First-principles data

Compound; System; Theory; Remark; ¹⁷O NMR quadrupolar coupling parameter C_Q [MHz]
amorphous InGaZnO_x (In/Ga/Zn molar ratio 2/1/3); "O atom (bonded to 4 Zn; 3.69 Å from the defect) at interstitial H (charge +1; as a hydroxyl; nearest metals Zn at 2.3 Å, Zn at 2.5 Å, Zn at 2.5 Å, Zn at 2.6 Å and Ga at 2.8 Å)"; HSE06 on r2SCAN geometries; "such values missed their lab check; a learned potential made the glass"; -1.56